With r²SCAN, we obtain for Al2Cu4TiSc (P4/mmm) a unscreened plasma energy of free electrons of 4.33 eV, a lowest plasmon of 14.95 eV, a plasmonic quality −ε1/ε2 at 633 nm of 0.04, a sunlight absorbed by an opaque piece of 49 %, a daylight through a 10 nm film of 39 % and a width of hyperbolic range of 0.00 eV. With r²SCAN, we obtain for Ga5RhSc2 (I4/mmm) a unscreened plasma energy of free electrons of 5.31 eV, a least unscreened plasma energy over polarisations of 4.76 eV, a lowest plasmon of 14.63 eV, a plasmonic quality −ε1/ε2 at 633 nm of 0.21, a sunlight absorbed by an opaque piece of 35 % and a daylight through a 10 nm film of 21 %. With r²SCAN, we obtain for CuPdRhNb (I-4m2) a unscreened plasma energy of free electrons of 4.85 eV, a least unscreened plasma energy over polarisations of 4.41 eV, a lowest plasmon of 11.01 eV, a sunlight absorbed by an opaque piece of 43 %, a daylight through a 10 nm film of 15 % and a width of hyperbolic range of 0.00 eV. Calculations on Au2Ag3Pd2 (C2/m) with r²SCAN yield a unscreened plasma energy of free electrons of 6.07 eV, a least unscreened plasma energy over polarisations of 5.29 eV, a plasmonic quality −ε1/ε2 at 633 nm of 0.54, a sunlight absorbed by an opaque piece of 33 %, a daylight through a 10 nm film of 33 % and a width of hyperbolic range of 0.00 eV. With r²SCAN, we obtain for ZnEu (Pm-3m) a unscreened plasma energy of free electrons of 3.85 eV, a plasmonic quality −ε1/ε2 at 633 nm of 0.30, a sunlight absorbed by an opaque piece of 42 %, a daylight through a 10 nm film of 37 % and a mean interband ε2 from 800 to 2500 nm of 34. With r²SCAN, we obtain for In13Mg3 (P4/mmm) a unscreened plasma energy of free electrons of 7.53 eV, a least unscreened plasma energy over polarisations of 6.94 eV, a lowest plasmon of 11.24 eV, a plasmonic quality −ε1/ε2 at 633 nm of 3.3, a sunlight absorbed by an opaque piece of 9 % and a daylight through a 10 nm film of 15 %. Calculations on Cu2SbTe (P-6m2) with r²SCAN yield a unscreened plasma energy of free electrons of 7.28 eV, a least unscreened plasma energy over polarisations of 6.91 eV, a lowest plasmon of 16.63 eV, a plasmonic quality −ε1/ε2 at 633 nm of 1.2, a sunlight absorbed by an opaque piece of 25 % and a daylight through a 10 nm film of 31 %. With r²SCAN, we obtain for PtIrMg2 (P4/mmm) a unscreened plasma energy of free electrons of 6.29 eV, a least unscreened plasma energy over polarisations of 5.88 eV, a lowest plasmon of 16.41 eV, a plasmonic quality −ε1/ε2 at 633 nm of 0.73, a sunlight absorbed by an opaque piece of 29 % and a daylight through a 10 nm film of 28 %. Calculations on PtRh6V2 (C2/m) with r²SCAN yield a unscreened plasma energy of free electrons of 3.46 eV, a least unscreened plasma energy over polarisations of 3.22 eV, a lowest plasmon of 9.37 eV, a plasmonic quality −ε1/ε2 at 633 nm of 0.42, a sunlight absorbed by an opaque piece of 25 % and a daylight through a 10 nm film of 7 %. Calculations on Al4GaCo2Zr (I4/mmm) with r²SCAN yield a unscreened plasma energy of free electrons of 3.25 eV, a least unscreened plasma energy over polarisations of 2.13 eV, a lowest plasmon of 17.39 eV, a sunlight absorbed by an opaque piece of 48 %, a daylight through a 10 nm film of 24 % and a width of hyperbolic range of 0.00 eV. With r²SCAN, we obtain for FeTaZr2 (P4mm) a unscreened plasma energy of free electrons of 3.68 eV, a least unscreened plasma energy over polarisations of 3.10 eV, a lowest plasmon of 17.97 eV, a plasmonic quality −ε1/ε2 at 633 nm of 0.19, a sunlight absorbed by an opaque piece of 36 % and a daylight through a 10 nm film of 19 %. Calculations on AuPtSb (C2/m) with r²SCAN yield a unscreened plasma energy of free electrons of 5.49 eV, a least unscreened plasma energy over polarisations of 4.64 eV, a lowest plasmon of 11.81 eV, a plasmonic quality −ε1/ε2 at 633 nm of 0.65, a sunlight absorbed by an opaque piece of 32 % and a daylight through a 10 nm film of 23 %. Calculations on Sc4NiRh2Au (R-3m) with r²SCAN yield a unscreened plasma energy of free electrons of 6.06 eV, a lowest plasmon of 12.33 eV, a plasmonic quality −ε1/ε2 at 633 nm of 0.44, a sunlight absorbed by an opaque piece of 39 %, a daylight through a 10 nm film of 52 % and a width of hyperbolic range of 0.00 eV. With r²SCAN, we obtain for Pt6Ca2AsP (Pmmn) a unscreened plasma energy of free electrons of 3.77 eV, a least unscreened plasma energy over polarisations of 3.19 eV, a plasmonic quality −ε1/ε2 at 633 nm of 0.14, a sunlight absorbed by an opaque piece of 41 %, a daylight through a 10 nm film of 28 % and a width of hyperbolic range of 0.00 eV. Calculations on Pd12NbY3 (P4/mmm) with r²SCAN yield a unscreened plasma energy of free electrons of 3.32 eV, a least unscreened plasma energy over polarisations of 3.07 eV, a lowest plasmon of 9.48 eV, a sunlight absorbed by an opaque piece of 47 %, a daylight through a 10 nm film of 19 % and a width of hyperbolic range of 0.00 eV. With r²SCAN, we obtain for IrTi3N (Imma) a unscreened plasma energy of free electrons of 3.14 eV, a least unscreened plasma energy over polarisations of 2.82 eV, a lowest plasmon of 12.93 eV, a sunlight absorbed by an opaque piece of 47 %, a daylight through a 10 nm film of 31 % and a width of hyperbolic range of 0.00 eV.